Computed values

| Compound | Functional | Result |
|---|---|---|
| O-doped Ru (10-12) GB (interstitial site 3) | r²SCAN (on a learned potential's structure, mesh ang: 32) | segregation energy per point defect -0.85 eV |
| Σ11(113) copper boundary with its compressed lattice site occupied by S solute | PET-MAD (a learned potential) | segregation energy per point defect 0.15 eV; excess free volume 1.61 Å |